Simulation summary

PdMnCs2Cl6 (R-3m) was studied in r²SCAN+U+rVV10, where its formation enthalpy equals -1.67 eV per atom. Within DFT (r2SCAN), Fe2Pd3Pt3 (Pmmm) (remark: the magnetic order is undecided) is found to have a total magnetic moment per atom of 1.17 Bohr magnetons per atom. The (100) facet of Re3V (Pm-3n) was studied in DFT (r2SCAN), where its surface energy γ equals 3.05 J/m2. La2Mn3O9 (P-3m1) was studied in DFT (r2SCAN), where its site magnetic moment (max.) equals 2.38 Bohr magnetons, its saturation magnetization equals 0.00 T and its magnetic energy difference ΔE = E_other − EFM (lowest-energy other order) equals -107 meV per magnetic atom. Within DFT (r2SCAN), PaTaN3 (Pnma) is found to have a cell volume per atom of 11.8 A^3/atom. GaMgCe (P-62m) was studied in DFT (r2SCAN) (remark: the magnetic order is undecided), where its site magnetic moment (max.) equals 1.04 Bohr magnetons, its saturation magnetization equals 0.00 T and its absolute value of the spin polarization at EF equals 0.0 %. Within DFT-PBE, V2BO4 (Imm2) (treated as non-magnetic) is found to have a computed band gap of 0.00 eV. ScCuS2 (Pnma) was studied in DFT (r2SCAN), where its formation enthalpy equals -1.48 eV per atom.